DFT results

HSE06 on r2SCAN geometries predicts that an O atom (bonded to 3 In and 1 Ga; 2.80 Å from the defect) at an O vacancy holding one H (charge +1; as H on metal; the missing O was bonded to 3 In and 1 Zn; nearest metals Zn at 2.0 Å, In at 2.0 Å, In at 2.7 Å, In at 3.1 Å and Ga at 3.3 Å) in amorphous InGaZnO4 cooled from the melt at 3 K/ps (remark: such values missed their lab check; a learned potential made the glass) has a nuclear quadrupole coupling constant C_Q of ¹⁷O of -4.03 MHz.